Computed values

| Crystal | Space group | Case | Theory | Calculated band gap [eV] | observed |
|---|---|---|---|---|---|
| FeSi | P6/mmm | keeping the FeGe lattice | HSE06 | 0.00 | unstrained FeSi (P213): band gap 0.04 eV (approximate value, correlation-induced gap) |